NaPbPd6O8 (Pm-3) / DFT-r2SCAN / density: 8.58 g/cm³ / energy above competing phases: 29 meV/atom / cohesive energy: 4.00 eV/atom / states at Fermi level: 0.60 per eV per atom